Simulation summary

K$_3$Cd$_2$ZnF$_9$ (space group P$\bar{3}$m1) / r2SCAN+SOC / valence spin splitting 0.00 meV / valence spin splitting coefficient α 0.00 eV Å / conduction spin splitting 0.00 meV / conduction spin splitting coefficient α 0.00 eV Å